Simulation summary

Measurements on MoSe2 (hexagonal, P63/mmc) find a density of 6.9 g/cm³ (298 K). Calculations on 3R-molybdenum diselenide [R3m, No. 160] with r2SCAN+D4 yield a theoretical density of 6.76 g/cc and a signed distance to the hull of all other phases (positive above) of -237 meV per atom.
Calculations on Pd6BePb [P4/mmm] with r2SCAN meta-GGA yield a theoretical density of 11.67 g/cc, a signed distance to the hull of all other phases (positive above) of 130 meV per atom, a cohesive energy (E_coh) of 4.12 eV per atom and a DOS at EF of 0.40 per eV per atom.
With DFT (PBE), we obtain for Cs3NaTe [Pnma, No. 62] (without spin polarization) an E_f of -0.5 eV per atom.
With r2SCAN meta-GGA, we obtain for Y3Os [Pnma, No. 62] a net magnetization of 0.0 μB/atom.
With HSEsol, we obtain for RbBaTaS4 [Pnma, No. 62] a net magnetization of 0.0 μB/atom.
With HSE06 hybrid DFT, we obtain for Hg3SbAsS3 [P3, No. 143] a calculated direct band gap of 2.42 eV and a calculated electronic band gap Eg with SOC included of 2.04 eV.
Calculations on V7Cr2B2C7 [Cmmm, No. 65] with DFT (PBE) yield an E_f of -0.5 eV per atom.
With r2SCAN+rVV10, we obtain for TlCo2AlO6 [C2/m] a largest site-resolved magnetic moment of 0.55 μB and a μ_0M_s of 0.00 T.
With HSE06 hybrid DFT, we obtain for Li3Lu5O9 [Pc] a mean atomic volume of 13 Å^3/atom.
With r2SCAN+rVV10, we obtain for TiCuGe [Pnma, No. 62] a net magnetization of 0.0 μB/atom.
With DFT (HSE06), we obtain for AgNiF3 [Cmcm, No. 63] a HSE06 starting-point band gap for G0W0 of 3.71 eV.
Calculations on Cs2RbBiCl6 [P21/c, No. 14] with r2SCAN+rVV10 yield a net magnetization of 0.0 μB/atom.